Compound & Symmetry & System & Functional & Surface energy [J/m^2] \\
\hline
CaY7Ag2GeSi6As3 & R3m & (0001) facet & r²SCAN & 1.38 \\
D022 VAl3 & I4/mmm & (111) facet & r2SCAN+rVV10 & 2.14 \\
manganese tantalum oxide (MnTa3O6) & Immm & (011) facet & r²SCAN & 0.88 \\
CuNO3 & Cc & (11-1) surface & r2SCAN+U+rVV10 & 0.32 \\